{"compound": "InGaZnO4 in the amorphous state", "system": "Zn atom (bonded to 3 O at 1.89 to 1.93 Å), defect-free quenched configuration #1", "method": "r²SCAN", "remark": "such values missed their lab check; a learned potential made the glass", "⁶⁷Zn NQCC (C_Q) [MHz]": 50.4, "electric field gradient asymmetry parameter": 0.14}